Calculated properties

compound; symmetry; case; method; remark; result
CsRbO2Cl; Cm; -; r2SCAN meta-GGA; -; density of states within about 0.2 eV of the Fermi energy 1.836 states/eV per atom
PdPtBr6; R-3; -; DFT (PBEsol); -; "density of states within about 0.2 eV of the Fermi energy 0.719 states/eV per atom; G_VRH 10.88 GPa; Hill Young's modulus EH 29.85 GPa; single-crystal elastic constant C11 50.28 GPa; single-crystal elastic constant C12 24.11 GPa; single-crystal elastic constant C13 34.10 GPa"
RuRh2Pt; I-4m2; -; DFT-LDA; -; "density of states within about 0.2 eV of the Fermi energy 1.145 states/eV per atom; mean Fermi velocity ⟨vF⟩ 4.602 10⁵ m/s"
Sn3SiGe4; Cm; -; optB86b-vdW; -; density of states within about 0.2 eV of the Fermi energy 0.106 states/eV per atom
Ti4RhCu3; P4mm; -; vdW-DF-cx; -; density of states within about 0.2 eV of the Fermi energy 0.662 states/eV per atom
Au2Cu3In; P-62m; -; AM05; -; density of states within about 0.2 eV of the Fermi energy 0.336 states/eV per atom
MnPt8; I4/mmm; [100]–[001] shear strain: +6.75%; HISS; -; "density of states within about 0.2 eV of the Fermi energy 0.427 states/eV per atom; spin polarisation in the vicinity of the Fermi level -11.41 %; largest single-site spin moment (m_max) 4.380 Bohr magnetons"
NbAu3; P63/mmc; -; HSE06 hybrid DFT; -; density of states within about 0.2 eV of the Fermi energy 0.702 states/eV per atom
B1 ScSe; -; biaxially strained by -0.75% in the (110) plane; DFT-LDA; -; "density of states within about 0.2 eV of the Fermi energy 0.552 states/eV per atom; mean Fermi velocity ⟨vF⟩ 6.992 10⁵ m/s; strain-induced change in total energy 1.166 meV atom⁻¹; ⟨σ∥⟩ (tension positive) -1.366 GPa"
VSe; P63/mmc; biaxially strained by -1.6% in the (0001) plane; LDA+SOC; not the ground state; "density of states within about 0.2 eV of the Fermi energy 1.331 states/eV per atom; largest single-site spin moment (m_max) 2.007 Bohr magnetons; largest orbital moment magnitude on any atom 0.044 Bohr magnetons"
Hf2GeAs3; P-4m2; -; r2SCAN meta-GGA; -; "density of states within about 0.2 eV of the Fermi energy 0.296 states/eV per atom; orientationally averaged unscreened plasma frequency 4.134 eV; free-carrier plasma energy in the ab plane 4.829 eV; bare c-axis plasma frequency ωp,c 2.153 eV; ρ0λ averaged over transport directions 20.29 10⁻¹⁶ Ω m²; bulk resistivity × MFP, basal plane 15.40 10⁻¹⁶ Ω m²"
PbGe3; I-42d; -; DFT (PBEsol); -; "density of states within about 0.2 eV of the Fermi energy 0.088 states/eV per atom; G_VRH 29.04 GPa; Hill Young's modulus EH 73.45 GPa; single-crystal elastic constant C11 80.21 GPa; single-crystal elastic constant C12 37.55 GPa; single-crystal elastic constant C13 38.35 GPa"
BaAuGa3; I4mm; -; HISS; -; density of states within about 0.2 eV of the Fermi energy 0.335 states/eV per atom
Sn3Se4Te2; P3m1; at 2 GPa; DFT-LDA; doubtful: it relaxed to a cell whose proportions differ from the given one's by over 8%; density of states within about 0.2 eV of the Fermi energy 0.427 states/eV per atom
Y2N; P-3m1; -; MS-B86bl; -; "density of states within about 0.2 eV of the Fermi energy 1.042 states/eV per atom; mean Fermi velocity ⟨vF⟩ 2.542 10⁵ m/s"
AgNi2VS4; P-42m; uniaxial strain ε = +2.4% along [110]; DFT-LDA; -; "density of states within about 0.2 eV of the Fermi energy 0.790 states/eV per atom; spin polarisation in the vicinity of the Fermi level -47.42 %; largest single-site spin moment (m_max) 0.526 Bohr magnetons"
3R-NbSe2; -; -; DFT-LDA; -; "density of states within about 0.2 eV of the Fermi energy 0.873 states/eV per atom; mean Fermi velocity ⟨vF⟩ 2.677 10⁵ m/s"
WMo; Cmmm; lattice fixed to that of TaMo; LAK; -; "density of states within about 0.2 eV of the Fermi energy 0.459 states/eV per atom; mean Fermi velocity ⟨vF⟩ 7.486 10⁵ m/s"
trigonal BaSi2; P-3m1; [0001]–[1-100] shear strain: +3.6%; r2SCAN meta-GGA; -; "density of states within about 0.2 eV of the Fermi energy 0.282 states/eV per atom; mean Fermi velocity ⟨vF⟩ 5.679 10⁵ m/s; orientationally averaged unscreened plasma frequency 3.422 eV; ρ0λ averaged over transport directions 28.27 10⁻¹⁶ Ω m²; strain-induced change in total energy 5.198 meV atom⁻¹; tangential stress 1.779 GPa"
NiAgIn4; P4/mmm; at a pressure of 1.5 GPa; r²SCAN-L; -; density of states within about 0.2 eV of the Fermi energy 0.386 states/eV per atom
NiSn; P213; -; r2SCAN meta-GGA; -; density of states within about 0.2 eV of the Fermi energy 0.400 states/eV per atom
HfZr3P2; I4mm; -; HSE06 hybrid DFT; -; density of states within about 0.2 eV of the Fermi energy 0.456 states/eV per atom
MgPt5; Cmmm; uniaxial strain ε = +1.5% along [100]; mBEEF; -; density of states within about 0.2 eV of the Fermi energy 0.732 states/eV per atom
NiCu3; P4/mmm; -; r2SCAN meta-GGA; -; "density of states within about 0.2 eV of the Fermi energy 0.535 states/eV per atom; mean Fermi velocity ⟨vF⟩ 5.271 10⁵ m/s; orientationally averaged unscreened plasma frequency 6.570 eV; free-carrier plasma energy in the ab plane 6.607 eV; bare c-axis plasma frequency ωp,c 6.496 eV; ρ0λ averaged over transport directions 7.110 10⁻¹⁶ Ω m²"
Sc2Au3In2; R-3m; lattice fixed to that of Sc2Rh3In2; DFT (PBEsol); -; density of states within about 0.2 eV of the Fermi energy 0.546 states/eV per atom
ZrRuSn; P-62m; on the lattice of ZrRuAl; revTPSS; -; "density of states within about 0.2 eV of the Fermi energy 0.586 states/eV per atom; spin polarisation in the vicinity of the Fermi level 13.47 %; largest single-site spin moment (m_max) 0.300 Bohr magnetons"
Sn2Si2Ge; R3m; -2.4% uniaxial strain along [0001], other dimensions held; optB88-vdW; -; "density of states within about 0.2 eV of the Fermi energy 0.037 states/eV per atom; strain-induced change in total energy 5.965 meV atom⁻¹; σ (uniaxial, tension positive) -2.962 GPa"
Ca3AlO; Pm-3m; uniaxial strain ε = -1% along [110]; AM05; -; density of states within about 0.2 eV of the Fermi energy 0.701 states/eV per atom
TiGaAl2; I4/mmm; -; AM05; -; "density of states within about 0.2 eV of the Fermi energy 0.397 states/eV per atom; mean Fermi velocity ⟨vF⟩ 5.166 10⁵ m/s"
MoFe3Si2; P4/mmm; uniaxial strain ε = -0.8% along [001]; MS-B86bl; -; "density of states within about 0.2 eV of the Fermi energy 0.411 states/eV per atom; strain-induced change in total energy 0.809 meV atom⁻¹; σ (uniaxial, tension positive) -2.924 GPa"
Hf2Pd3Ag; P4mm; uniaxial strain ε = +0.5% along [001]; BEEF-vdW; -; "density of states within about 0.2 eV of the Fermi energy 0.392 states/eV per atom; strain-induced change in total energy 0.237 meV atom⁻¹; σ (uniaxial, tension positive) 0.781 GPa"
LuCuSi; P63mc; -; r²SCAN+SOC; -; density of states within about 0.2 eV of the Fermi energy 0.183 states/eV per atom